formula & case & functional & remark & core-level Co 2p3/2 binding-energy shift (relative to the substrate's own line) [eV] \\
\hline
uncovered (0001) face of cobalt & surface Co atom (bonded to 9 Co, and to 2 C of the adsorbate; 0.1 Å above the adsorbate-free surface's top heavy atom; one of 2 alike) beside reacted MgCp2 (split into C5H5Mg (on Co) and C5H5 (on Co)), adsorbed at an areal density of 1.19/nm² & PBEsol ΔSCF on r2SCAN+rVV10 geometries & its lab check passed, but had no case like this; other products may be lower; about the mean of a spin-split line & -0.15 \\
clean Si-Co-Si trilayer-terminated CoSi$_{2}$(111) & surface Co atom (bonded to 7 Si, and to 2 C of the adsorbate; 0.2 Å below the adsorbate-free surface's top heavy atom) beside intact adsorbed hexafluoroacetylacetone (enol), adsorbed at an areal density of 0.91/nm² & RPBE ΔSCF on r2SCAN+rVV10 geometries & its lab check passed, but had no case like this & 0.14 \\